First-principles data

| Formula | Case | Theory | Remark | Energetically favored charge state across the whole bandgap of monolayer (ML) MoS₂ [e] |
|---|---|---|---|---|
| V_O–S complex near the a-SiO₂/1L-MoS₂ interface | within non-crystalline SiO₂, 1.8 Å from interface no. 1 | HSE06+D3(BJ) | one site in one model; shallow levels aren't counted | 0.00 |